GGA-PBEsol run on SnSiO4 (Cmmm) finished: calculated bandgap energy = 2.1 eV
PET-OMat-S (machine-learned potential) run on PtNi3Cu2 (P-3m1, trigonal) finished: ΔEf = 0.0 eV/atom
GGA-PBEsol run on AlB2-type CrB2, +1% biaxial strain in the (0001) plane finished: net magnetization = 0.1 Bohr magnetons per atom
HSEsol+SOC run on Lu3C2 (P-3m1, trigonal), on the lattice of Sc3C2 finished: average DOS within approximately ±0.2 eV of the Fermi level = 0.358 states/eV per atom
rMGGAC run on Mg2Pt2ZnIn (P-4m2, tetragonal) finished: average DOS within approximately ±0.2 eV of the Fermi level = 0.427 states/eV per atom
MS0 run on GaB4P5 (R3m), -1% biaxial strain in the (0001) plane finished: average DOS within approximately ±0.2 eV of the Fermi level = 0.072 states/eV per atom
GGA-PBEsol run on AuNiF6 (P-3, trigonal) finished: net magnetization = 0.1 Bohr magnetons per atom
HSE12s+SOC run on tetragonal TiIr, +5.4% shear strain between [001] and [100] finished: calculated bandgap energy = 0.0 eV; vs lab value: unstrained TiIr (phase not stated): band gap 0 eV (a metal, no gap)
r2SCAN meta-GGA run on Nb5W4Mo (P4/mmm, tetragonal) finished: average DOS within approximately ±0.2 eV of the Fermi level = 0.663 states/eV per atom, Voigt–Reuss–Hill shear modulus = 71.88 GPa, modulus of elasticity (Hill average) = 195.9 GPa, elastic tensor component C11 = 389.4 GPa, elastic tensor component C12 = 168.3 GPa, elastic tensor component C13 = 161.3 GPa
vdW-DF-cx run on ZnZrPd2 (P63/mmc) finished: ΔEf = -0.6 eV/atom
PET-OMat-S (machine-learned potential) run on Mn4Pd5 (I4/mmm, tetragonal) (remark: not the ground state) finished: elastic tensor component C44 = 74.28 GPa, Poisson's ratio (Voigt–Reuss–Hill average) = 0.323, vL (polycrystal) = 4.370 km/s, transverse wave speed cT in a polycrystalline solid = 2.236 km/s, Debye temperature derived from elastic moduli = 301.9 K
r2SCAN meta-GGA run on C40 TaSi2, -0.75% biaxial strain in the (0001) plane finished: out-of-plane strain normal to (0001) = 0.266 %
GGA-PBEsol run on Au3AgBi2In2 (Fmmm, orthorhombic) finished: density = 12.85 g/cc, mean nearest-neighbour distance = 2.957 Å, lattice parameter a = 8.995 Å, cell length b = 9.287 Å, c-axis length = 16.66 Å
rev-vdW-DF2 run on HfSn2Se6 (R-3, rhombohedral) finished: average DOS within approximately ±0.2 eV of the Fermi level = 0.211 states/eV per atom
r2SCAN meta-GGA run on TiCr2Pt9 (P4/mmm, tetragonal) finished: elastic tensor component C13 = 189.2 GPa, elastic tensor component C33 = 352.6 GPa, elastic tensor component C44 = 115.5 GPa, maximum atom-resolved spin moment = 3.269 Bohr magnetons, Poisson's ratio (Voigt–Reuss–Hill average) = 0.318, vL (polycrystal) = 4.633 km/s
r2SCAN meta-GGA run on Hf5TaVC3 (P3m1), at 3 GPa finished: volume = 16 A^3/atom
HSE06 hybrid DFT run on Hg2Zn5S7 (I-4m2, tetragonal), -2% biaxial strain in the (001) plane finished: lattice parameter a = 3.838 Å, c-axis length = 40.29 Å, density = 5.330 g/cc, mean nearest-neighbour distance = 2.386 Å, d_min(S–first shell) = 2.342 Å, distance from S to its farthest first-shell neighbor = 2.535 Å
EAM (force field) run on Ag5Cu3 (P4/mmm, tetragonal) (remark: without LO-TO splitting) finished: highest optical phonon frequency at Γ = 221 cm-1
GGA-PBEsol run on Pt3AlNi4 (Pmm2, orthorhombic) finished: volume = 13 A^3/atom
GGA-PBEsol run on In3AlN3As (Pm, monoclinic), -2.4% biaxial strain in the (100) plane (remark: doubtful: the k-mesh, or the interpolation on it, may be too coarse) finished: mean in-plane normal stress in the tension-positive convention = -5.507 GPa
BEEF-vdW run on Au4TeSe5 (I4/m) finished: ΔEf = 0.1 eV/atom
r2SCAN meta-GGA run on Sr3MnN3 (P6_3/m, hexagonal), +1% biaxial strain in the (0001) plane, other dimensions held finished: average DOS within approximately ±0.4 eV of the Fermi level = 0.404 states/eV per atom, maximum atom-resolved spin moment = 1.397 Bohr magnetons, ΔE vs. the undeformed cell = 0.996 meV atom⁻¹, mean in-plane normal stress in the tension-positive convention = 1.134 GPa
r2SCAN meta-GGA run on SnTiSe4 (P-42c, tetragonal), at 3 GPa finished: volume = 27 A^3/atom
Stillinger-Weber (force field) run on Hg5S3Se2 (Cm, monoclinic), +1.6% uniaxial strain along [010] finished: ΔE vs. the undeformed cell = 1.272 meV atom⁻¹, uniaxial stress (+ tensile, − compressive) = 0.969 GPa